Calculated properties

rhombohedral Hf2Ta3C5 (R-3m), +1% axial strain in the [1-100] direction by revTPSS → density of states within about 0.2 eV of the Fermi level 0.251 states/eV per atom
orthorhombic TaNbAsP (Imm2), +2% strain along [100], no Poisson relaxation by PW91 (remark: doubtful) → density of states within about 0.2 eV of the Fermi level 0.155 states/eV per atom
hexagonal Na6CSe (P-6m2) by LDA → density of states within about 0.2 eV of the Fermi level 0.174 states/eV per atom
monoclinic S (C2/m) by PBE+D3(BJ) → density of states within about 0.2 eV of the Fermi level 0.191 states/eV per atom, mean Fermi velocity 6.003 10⁵ m/s, energy relative to the P3221 structure 370.2 meV/atom
cubic W2MnSi (Fm-3m) by GGA-PBE (remark: not the ground state) → density of states within about 0.2 eV of the Fermi level 0.942 states/eV per atom, mean Fermi velocity 3.795 10⁵ m/s, spin polarisation near the Fermi level 40.10 %, largest spin moment on one atom 1.793 μB
rhombohedral TiWN2 (R-3m), at a pressure of 3 GPa by GGA-PBEsol → density of states within about 0.2 eV of the Fermi level 0.509 states/eV per atom, mean Fermi velocity 6.179 10⁵ m/s
tetragonal MgSnSTe (P4/mmm), at a pressure of 4 GPa by r²SCAN (remark: doubtful) → density of states within about 0.2 eV of the Fermi level 0.022 states/eV per atom
PdTaNbS6, sheet, +2% biaxial strain in its plane by GGA-PBE → density of states within about 0.2 eV of the Fermi level 0.150 states/eV per atom
hexagonal AuCuSn2 (P-6m2), (0001) plane strained biaxially by -0.8% by RPBE → density of states within about 0.2 eV of the Fermi level 0.356 states/eV per atom
rhombohedral LaSbRu2O6 (R3) by revTPSS → density of states within about 0.2 eV of the Fermi level 0.640 states/eV per atom
trigonal WSnS4 (P3m1) by optB88-vdW → density of states within about 0.2 eV of the Fermi level 0.258 states/eV per atom
HfZrAs3Se (P4mm) by r²SCAN → density of states within about 0.2 eV of the Fermi level 0.167 states/eV per atom